Simulation summary

Crystal & Case & Functional & Remark & Core-level Mo 3d5/2 binding energy (from the Fermi level, calibrated to one measured line) [eV] & Core-level Mo 3d5/2 binding-energy shift (relative to the substrate's own line) [eV] \\
\hline
bare Mo(110) & surface Mo atom (bonded to 10 Mo, and to Co of the adsorbate; 0.1 Å above the adsorbate-free surface's top heavy atom; one of 3 alike) beside the adsorbed product of the step Co(C5H5)(CO)* → Co(C5H5)* + CO* (earlier: CoCp(CO)2 dissociates at its bond to CO), coverage 0.89 per nm² & RPBE ΔSCF on r²SCAN+rVV10 geometries & its lab check passed, but had no case like this; the product may have lower forms & 227.81 & -0.08 \\